Calculated properties

Crystal  Functional  W_sep [J m⁻²]  Minimum interfacial distance [Å]  ΔΦ (Al relative to TaGe2) [eV]
cubic aluminum(111)/hexagonal tantalum digermanide (0001), coincidence cell 4  r2SCAN+rVV10  2.37  2.53  -0.446